Calculated properties

Within rVV10, Bi on the Se site (site 1 of 4) in Sn<sub>2</sub>TiS<sub>2</sub>Se<sub>4</sub> (Cm) (1 of 12 replaced) is found to have a ΔE<sub>sub</sub> of 0.15 eV.
Si on the Ga site in GaCo<sub>3</sub>C (Pm-3m) (1 of 7 replaced) was studied in DFT-PBEsol, where its ΔE<sub>sub</sub> equals -0.04 eV.
Br on the Se site (site 3 of 3) in Sc<sub>5</sub>TeSe<sub>5</sub> (P-1) (1 of 15 replaced) was studied in r2SCAN-L (remark: doubtful: it includes the strain energy of another functional's geometry), where its ΔE<sub>sub</sub> equals 0.78 eV.
Vanadium on the Pt site in PtSSe (R-3m) (1 of 8 replaced) was studied in SOGGA11 (remark: doubtful: it includes the strain energy of another functional's geometry), where its ΔE<sub>sub</sub> equals -0.90 eV.